Task: estimate the r2SCAN meta-GGA result for hexagonal Ca2Au3In6 [P-62m] (remark: metallic, and in good metals electrons carry most of the heat).
Answer: B/G ratio 3.26, vl 3.26 km/s, transverse wave speed cT 1.52 km/s, mean sound velocity vm 1.71 km/s, Debye temperature (ΘD) 175 K and theoretical minimum κL 0.41 W/m-K

Q: What does r2SCAN meta-GGA give for cubic LiSr2(CN2)Br3 [Fd-3m]?
A: The B/G ratio is 2.58, the vl is 3.97 km/s, the transverse wave speed cT is 2.01 km/s, the mean sound velocity vm is 2.25 km/s, the Debye temperature (ΘD) is 240 K and the theoretical minimum κL is 0.57 W/m-K.